When a neutral silicon vacancy (site 2 of 5) in ordered MoGe₀.₇₅Si₁.₂₅ [P4mm, no. 99] (48 atoms per supercell) is calculated with PBEsol, the density of states within about 0.4 eV of the Fermi level is 0.285 states/eV per atom.